DFT results

CH3C(CH)CH2* + O* -> CH3C(CH)CH* + OH* on Mo (110) by rev-vdW-DF2 -> C-H distance in the transition state (breaking bond) 1.51 Å, H-O distance in the transition state (forming bond) 1.20 Å, magnitude of the transition state's imaginary frequency (rigid slab) 1318 cm-1, net Bader charge on the adsorbate in the transition state -1.90 e, zero-point correction to the forward barrier -0.10 eV
the reaction cyclo[C(CCH2)CHCH(O)CHCH]* → cyclo[C(CCH)CHCH(O)CHCH]* + H* on Ru(10-11) by rev-vdW-DF2 -> C-H distance in the transition state (breaking bond) 1.58 Å, magnitude of the transition state's imaginary frequency (rigid slab) 885 cm-1, net Bader charge on the adsorbate in the transition state -1.32 e, zero-point correction to the forward barrier -0.13 eV
surface reaction CCHCHCHCHC_ads → CCHCHCCHC_ads + H_ads on single-crystal Rh(111) by rev-vdW-DF2 -> C-H distance in the transition state (breaking bond) 1.54 Å, magnitude of the transition state's imaginary frequency (rigid slab) 962 cm-1, net Bader charge on the adsorbate in the transition state -0.66 e, zero-point correction to the forward barrier -0.20 eV
surface reaction cyclo[C(CHCH3)CHCHCHCH](ads) → cyclo[C(CHCH2)CHCHCHCH](ads) + H(ads) on Ir(211) by rev-vdW-DF2 -> C-H distance in the transition state (breaking bond) 1.44 Å, magnitude of the transition state's imaginary frequency (rigid slab) 762 cm-1, net Bader charge on the adsorbate in the transition state -0.21 e, zero-point correction to the forward barrier -0.13 eV